Calculated properties

Compound; Case; Functional; Length of the new O-Hf bond in the product [Å]
HfF4(100) with a single extra HfF4 formula unit; ligand transfer F* + Hacac → acac* + HF, which hands acac to the added Hf atom (originally bonded to 6 F), A = 1.52 nm² per surface cell; r2SCAN+rVV10; 2.06